PdHfGe [P2_1/m], (11-3)-oriented surface, PdGe3 termination above 2 Hf by r2SCAN meta-GGA => outward relaxation of surface Ge atoms relative to the slab center 0.08 Å, outward relaxation of surface Pd atoms relative to the slab center -0.27 Å